First-principles data

With HSE06, we obtain for a Zn atom (bonded to 3 O at 1.93 to 2.09 Å and 1 N at 1.95 Å; bonded to the added N; 1.4 Å into the amorphous InGaZnO4 from the interface) at an O vacancy with added N (charge -1; 2.2 Å into the amorphous InGaZnO4 from the interface) in a stack of a-SiO2 on a-InGaZnO4 (model 2) (remark: one small model of the interface; includes a wider rearrangement of the stack) a ground-state IAO charge of Zn of 1.52 e.
Calculations on the etch step (*N)2SiF2 + HF(g) + H2O(g) → (*N)SiF3 + *NH + H2O(g) (HF breaking the Si-N back bond, with H2O as the proton's relay; once the site has reacted with 1 HF) on (10-10) surface of β-Si3N4 terminated by NH2 (4.5 nm⁻²) and NH (4.5 nm⁻²) (1.32 nm² cell) with HSE06-D3(BJ)//r2SCAN+rVV10 (remark: r2SCAN+rVV10 missed its lab check on barriers; a lower path may exist) yield an intrinsic activation barrier (referenced to the adsorbed reactants) of 2.29 eV, a barrier height relative to the separated reactants of 0.86 eV and a reverse activation energy relative to the adsorbed products of 2.52 eV.